| Formula | Space group | Method | Remark | Result |
|---|---|---|---|---|
| yttrium selenide fluoride (YSeF) | P6̄m2 | r²SCAN+D3(BJ) | - | relative permittivity εr (electronic contribution, averaged over directions) 5.945; polarization-averaged long-wavelength refractive index 2.438 |
| Cs₂TaOF₅ | I4mm | DFT-PBEsol | - | relative permittivity εr (electronic contribution, averaged over directions) 2.249; polarization-averaged long-wavelength refractive index 1.500; ne − no 0.038 |
| Ba₂RhTaO₆ | Fm3̄m | DFT-PBEsol | doubtful | relative permittivity εr (electronic contribution, averaged over directions) 6.795; polarization-averaged long-wavelength refractive index 2.607 |
| BaCaBiSbO₆ | R3 | r²SCAN+D3(BJ)-ATM | - | relative permittivity εr (electronic contribution, averaged over directions) 4.732; polarization-averaged long-wavelength refractive index 2.175; ne − no -0.083 |
| RbKAu₂C₄ | P4̄m2 | DFT (LDA) | - | relative permittivity εr (electronic contribution, averaged over directions) 4.670; polarization-averaged long-wavelength refractive index 2.161; ne − no -0.337 |
| AgAu₂TlTiS₄ | P4̄2m | DFT (r2SCAN) | - | relative permittivity εr (electronic contribution, averaged over directions) 7.008; polarization-averaged long-wavelength refractive index 2.647 |
| KNaAu2Te2 | Amm2 | DFT-PBEsol | doubtful: it relaxed to a cell whose proportions differ from the given one's by over 8% | relative permittivity εr (electronic contribution, averaged over directions) 6.298; polarization-averaged long-wavelength refractive index 2.510; wavenumber of the lowest-lying optical phonon at the Brillouin zone centre (negative if imaginary) -26.27 cm⁻¹ |
| Rb₂MgCl₂Br₂ | I4/mmm | LDA+U | - | relative permittivity εr (electronic contribution, averaged over directions) 2.866; polarization-averaged long-wavelength refractive index 1.693; ne − no 0.006 |